- ordered In0.875Ga0.125Se (P3m1), neutral vacant selenium site (site 8 of 8), 48-atom supercell, elemental reference states: r2SCAN+rVV10 (remark: doubtful: it includes the strain energy of another functional's geometry) E_form 2.58 eV
- GeSi3TiZr (C2221), neutral antisite zirconium on the silicon sublattice (14-fold site), 36-atom supercell, elemental reference states: DFT-PBEsol E_form 1.15 eV
- Pt3S2Se2Te2 (Cm), neutral Se vacancy (site 2 of 2), 36-atom cell, from the pure elements: rVV10 (remark: doubtful: it relaxed to a cell whose proportions differ from the given one's by over 8%) E_form 1.62 eV
- Al6As3P2Sb (Pmm2), neutral fluorine interstitial defect, 24-atom supercell, elemental reference states: DFT-HSE06 (remark: doubtful: it includes the strain energy of another functional's geometry) E_form -2.62 eV
- MnO8Pt3, neutral vacant oxygen site (next to 3 Pt) in a sheet, 36-atom supercell, elemental reference states: r2SCAN+rVV10 (remark: not the ground state) E_form 2.13 eV
- Cd3O8Sn2Zn (Pm), neutral antisite zinc on the tin sublattice (site 2 of 2), 28-atom supercell, elemental reference states: DFT-PBEsol E_form 4.36 eV
- Rb2Te5 (C2/m), neutral rubidium self-interstitial, supercell of 28 atoms, under rubidium-rich conditions: DFT-PBEsol (remark: doubtful) E_form -0.03 eV
- Ni5PdSe8 (I-4m2), neutral vacant nickel site (6-fold site), 28-atom supercell, elemental reference states: DFT-HSE06 (remark: doubtful: it includes the strain energy of another functional's geometry) E_form 2.45 eV
- MoNbS8Ta2 (Pmm2), neutral vacant sulfur site (next to 2 Nb and 1 Ta), 24-atom supercell, elemental reference states: rVV10 E_form 2.59 eV
- Zr2RhNiCu2In2 (P-4m2), neutral Ni-on-Cu antisite (site 1 of 2), 32-atom cell, from the pure elements: AM05 (remark: doubtful: it includes the strain energy of another functional's geometry) E_form -0.35 eV
- Ga3Al3P4Sb2 (Cm), neutral Sb-on-P antisite (site 3 of 4), 36-atom cell, from the pure elements: DFT (LDA) (remark: doubtful: it includes the strain energy of another functional's geometry) E_form 0.60 eV
- N6Sc8Zr (R-3), neutral antisite zirconium on the scandium sublattice (3-fold site), 30-atom supercell, elemental reference states: DFT-HSE06 (remark: doubtful: it includes the strain energy of another functional's geometry) E_form 0.47 eV
- HfMg2O10Ti3 (Cm), neutral vacant titanium site (site 3 of 3), 48-atom supercell, elemental reference states: DFT-PBEsol E_form 14.09 eV
- Sb4Te7Y (P-3m1), neutral hydrogen interstitial defect, 36-atom supercell, elemental reference states: MS0 (remark: doubtful: it includes the strain energy of another functional's geometry) E_form 0.09 eV
- Y8Ge3PS4 (R-3m), neutral P interstitial, 32-atom cell, from the pure elements: DFT (LDA) (remark: doubtful: it includes the strain energy of another functional's geometry) E_form 0.25 eV
- AsGa4N3 (Pm), neutral vacant nitrogen site (site 3 of 3), 32-atom supercell, elemental reference states: r2SCAN+D4+SOC (remark: doubtful: it includes the strain energy of another functional's geometry) E_form 2.09 eV